Calculated properties

## G-phase Ti₆Ni₇Al₁₆, Fe on the Ni site (FeNi) (site 1 of 2), 1 in 7
DFT-r2SCAN results
substitution energy: 1.06 eV

## Ni₂CuZn₅ (space group I4/mmm, tetragonal), Pd on the Cu site (PdCu), 1 in 4
DFT-r2SCAN results
substitution energy: -0.73 eV

## Ca₂GeS₄ (space group Ama2, orthorhombic), Sn on the Ge site (SnGe), 1 in 4
DFT-PBEsol results
substitution energy: 0.27 eV

## MoAl5 (space group C2/c), Fe substituting for Al (next to 9 Al and 3 Mo), 1 in 30
PET-OMat-S (machine-learned potential) results
substitution energy: 0.51 eV

## Ga₄PAs₂Sb (space group Pm, monoclinic), Se on the As site (SeAs) (site 1 of 2), 1 in 8
DFT-r2SCAN results
remark: doubtful: the k-mesh, or the interpolation on it, may be too coarse
substitution energy: 0.24 eV

## Ti₃Ir₂Sn₃ (space group P6̄2m, hexagonal), Sc on the Ti site (ScTi), 1 in 9
r2SCAN+SOC results
substitution energy: -0.53 eV

## β-GaS (space group P63/mmc), B substituting for Ga, 1 in 16
DFT (LDA) results
remark: doubtful: it includes the strain energy of another functional's geometry
substitution energy: 1.41 eV

## Sn₅BiSe₆ (space group C2/m, monoclinic), Pb on the Sn site (PbSn) (site 3 of 3), 1 in 20
optB88-vdW results
remark: doubtful: it includes the strain energy of another functional's geometry
substitution energy: -0.37 eV

## ordered Ga₀.₅Al₀.₅P (space group C2/m, monoclinic), Ge on the P site (GeP) (next to 2 Al, 1 Ga and 1 P), 1 in 16
DFT-HSE06 results
remark: doubtful: it includes the strain energy of another functional's geometry
substitution energy: 1.94 eV

## BaAu4In6 (space group P-6m2), Ag substituting for In (11-fold site), 1 in 18
DFT-r2SCAN results
remark: doubtful
substitution energy: 0.13 eV

## Y₂IrIn (space group P4/mmm, tetragonal), Zn on the In site (ZnIn), 1 in 8
r2SCAN+SOC results
remark: doubtful: it includes the strain energy of another functional's geometry
substitution energy: 0.63 eV

## CdP₂ (cadmium diphosphide) (space group Pna2₁, orthorhombic), Ir on the Cd site (IrCd), 1 in 16
DFT-PBEsol results
substitution energy: 1.02 eV